DFT results

Mo(110) with 0.9×10¹⁴ F/cm² on its terrace, etch step *MoO2F + *F → MoO2F2(g) (the Mo is an adatom, and takes F from the terrace), 1.12 nm² cell; RPBE//r2SCAN+rVV10 (remark: not checked against measurements); E_rxn to the isolated products 2.59 eV; surface reaction energy before product desorption 0.49 eV; desorption energy of the volatile product 2.10 eV; ΔE_rxn with the product adsorbed in its lowest-energy form found 0.09 eV; product desorption energy, starting from its lowest-energy adsorption mode found 2.50 eV
Al(CH3CH(CH2)CH3)Cp adsorbed on Al-terminated RuAl(100); optB88-vdW//rev-vdW-DF2 (remark: the same calculation in rev-vdW-DF2 missed its lab check); formation energy referenced to solid Al and gas-phase CH4 and H2 7.01 eV
beta-brass (CuZn) [Pm-3m]; RPBE (remark: not checked against measurements); Sharvin conductance per unit area through the (001) plane 1.01 ×10¹⁵ S/m²; Sharvin conductance per unit area through the (110) plane 0.989 ×10¹⁵ S/m²; Sharvin conductance per unit area through the (111) plane 1.05 ×10¹⁵ S/m²; average Sharvin conductance per unit area over all plane orientations 1.01 ×10¹⁵ S/m²
Os adatom defect in free-standing monolayer MoTe2 (2H phase); r2SCAN+rVV10 (remark: the same atoms are lower as another defect; not checked against measurements); q = 0 formation energy w.r.t. hcp Os 5.68 eV
polar orthorhombic (Pca21) ZrO2 with Sn on 18.8% of the cation sites, stress-free, one quasi-random Zr26Sn6O64 cell, uniform polarization reversal through the tetragonal structure; r2SCAN+rVV10; VTS per cation 34.06 Å³; calculated band-gap energy (at the transition state) 4.3 eV
V_O near the a-Al2O3/a-In3GaZn2O8 interface, 6.7 Å into the amorphous In3GaZn2O8 from interface 2, total charge +2, reaction: H in the O vacancy + H on a nearby anion → the vacancy + H2; HISS (remark: one path at one site in one model; an end point may not be fully relaxed; not checked against measurements); activation energy of the forward reaction 0.28 eV
gaseous Pd(allyl)H, name: (allyl)hydridopalladium; ωB97M-V//ωB97X-D3(BJ); C 2p character of the excess-electron orbital in the relaxed anion 40 %; Pd 4d character of the excess-electron orbital in the relaxed anion 31 %; Pd 5s character of the excess-electron orbital in the relaxed anion 12 %; H 1s character of the excess-electron orbital in the relaxed anion 7 %; contribution from outside the free atoms' occupied shells to the extra electron's orbital in the optimised anion 8 %; root-mean-square radius of the excess electron's orbital at the optimized anion geometry 2.1 angstrom
Ti3AlC(001)–amorphous HfO2–Ti3AlC(001) junction, C atom (bonded to 6 Ti at 2.07 to 2.12 Å; 2.0 Å into the electrode from the electrode's outer plane) in a stack; LAK ΔSCF on r2SCAN geometries (remark: atoms' shifts narrowly missed their lab check; one small model of the interface; the stack's own moments are left out); C 1s core-level binding energy referenced to EF and calibrated against one experimental peak 282.10 eV; C 1s core-level shift (CLS) with respect to the mean line inside the electrode -0.01 eV
Nb5Pd4As4 [I4/m], r2SCAN structure; r2SCAN + Boltzmann transport with a constant mean free path (remark: this method missed its lab check); nH(295 K) from the magnitude of the mean Hall coefficient 1.65 ×10²² cm⁻³; μH/λ at 295 K (mean free path λ in nm) 1.46 cm² V⁻¹ s⁻¹
adsorbed GeH4 on an unsupported MoS2 monolayer, coverage 0.72 per nm², intact; r2SCAN+rVV10; surface deformation energy 0.00 eV; adsorbate distortion energy 0.00 eV; adsorbate-surface interaction energy E_int at the adsorbed geometry -0.18 eV; nonlocal vdW term of the adsorption energy -0.14 eV; ZPE change on adsorption 0.02 eV; highest harmonic wavenumber of the adsorbate 2162 cm-1
GeH2⁻ formation from gaseous GeH2(SiH3) by electron-induced dipolar dissociation with loss of SiH3⁺; ωB97M-V//ωB97X-D3(BJ) (remark: not checked against measurements); thermochemical threshold at 0 K 8.98 eV
rutile TiO2 [P42/mnm], interstitial Cl, with the pure elements as reservoirs; HSE (remark: a lower state may be missing; the guest may have taken a host atom's site; not checked against measurements); defect formation energy with EF halfway between the VBM and CBM 4.60 eV; favored charge state for the Fermi level at the gap center 1 e; defect formation energy ΔHD,q (q = +1, EF = EV) 2.90 eV; defect formation energy ΔHD,q (q = -1, EF = EV) 6.78 eV
β-Si3N4 [P63/m], O on N's site next to interstitial O, charge 0, spin 1/2, on the N site with 3 Si at a mean 1.73 Å, about Cs symmetry, nucleus: N with 3 Si at 1.71 to 1.74 Å, 2.58 Å from the atom with the most spin; HSE; smallest-magnitude principal value of the ¹⁴N hyperfine tensor -1.78 MHz; intermediate-magnitude principal value of the ¹⁴N hyperfine tensor -1.83 MHz; largest-magnitude principal component of the nitrogen-14 hyperfine interaction 5.77 MHz; core-polarization contribution to the ¹⁴N isotropic hyperfine coupling constant -2.36 MHz
Si(110) bearing one H per top Si atom, following adsorption of 6.4 H per nm², removal of one surface atom as SiH4(g), 1.25 nm² cell; HSE06//r2SCAN+rVV10 (remark: not checked against measurements; a rebuilt layer, which a real surface needn't reach; an upper bound); lowest-energy removal cost among the sites examined, any ligands taken off the surface 1.98 eV
Al(111) slab, initially bare, with O surface coverage of 14.5 atoms per square nanometre, removal of one surface atom as AlO(g), 0.83 nm² cell; r2SCAN+rVV10 (remark: not checked against measurements; an upper bound); lowest-energy removal cost among the sites examined, any ligands taken off the surface 8.65 eV
the gas-phase ion-pair formation e⁻ + CH2BrI → CH2Br⁺ + I⁻ + e⁻; CCSD(T)//ωB97X-D3(BJ) (remark: not checked against measurements); thermochemical threshold at 0 K 7.72 eV